r2SCAN+rVV10 run on amorphous Si28B24N54C8H10 cell representing SiBCN with 8 at.% H, reaction Si-N + CH3OH → Si-OCH3 + H-N of one molecule with one Si-N bond, at one 1.77 Å bond picked for a low transition state, with the attacked Si bonded to 3 N and 1 C, and the leaving N to 1 H, 1 B and 1 Si at angles of 108° and 146° to the bond, with the molecule beside it, before it reacts (remark: the glass is a bond-switching model; other bonds change too) finished: d(Si–N) between the attacked and leaving atoms = 2.02 Å, Si(attacked)–O(molecule) distance = 1.96 Å, separation of the migrating hydrogen from the molecule-derived oxygen = 0.98 Å, interatomic distance between the departing N and the migrating H = 3.01 Å
r2SCAN+rVV10 run on Si2N2O (amorphous), reaction Si-N + H2S → Si-SH + H-N of one molecule with one Si-N bond, at one 1.87 Å bond picked for a low transition state and for a low product, with the attacked Si bonded to 1 O and 3 N, and the leaving N to 3 Si at angles of 89° and 153° to the bond, in the product (remark: a learned potential made the glass) finished: d(Si–N) between the attacked and leaving atoms = 3.17 Å, Si(attacked)–S(molecule) distance = 2.15 Å, separation of the migrating hydrogen from the molecule-derived sulfur = 3.64 Å, interatomic distance between the departing N and the migrating H = 1.01 Å